{"compound": "a C vacancy with added 3 H near the interface of SiO2 on the polar faces of 4H-SiC", "system": "3.8 Å into the 4H-SiC from interface 1, the Si face, (0001), of 4H-SiC against SiO2", "method": "hybrid DFT (HSE06)", "remark": "one site in one model; one charge is only metastable; this method missed its lab check", "transition level above valence band of 4H-SiC (+3/+1) [eV]": -0.10, "transition level above valence band of 4H-SiC (+2/+1) [eV]": -1.25}